Computed values

According to PBEsol ΔSCF on r2SCAN geometries, a Ti atom (bonded to 1 N at 2.01 Å, 1 O at 2.01 Å, 1 C at 2.08 Å and 2 Al at 2.89 to 3.11 Å; bonded to the added N; in the electrode's outer plane) at interstitial N (0.3 Å outside the electrode's outer plane) in a stack of amorphous HfO2 between Ti3AlC(001) electrodes (remark: atoms' shifts narrowly missed their lab check; one small model of the interface; the stack's own moments are left out) has a Ti 2p3/2 CEBE (zero at EF, scale calibrated to one measured line) of 455.17 eV, a ΔEB(Ti 2p) relative to the electrode-interior average without the defect of 0.56 eV, an initial-state contribution to the Ti 2p core-level shift relative to the mean line position inside the electrode without the defect of 0.61 eV and a Ti 2p CLS, final-state part (ref. electrode interior mean, no defect) of -0.05 eV.